Simulation summary

| Crystal | Case | Theory | d_min(O_ads-Sn_surf) [Å] | d_min(C_ads-O_surf) [Å] | Largest adsorption-induced change in C-O bond length [Å] |
|---|---|---|---|---|---|
| CO2 + bare rutile SnO2(110) system | coverage 0.78 per nm², intact | r2SCAN+rVV10 | 2.06 | 1.46 | 0.141 |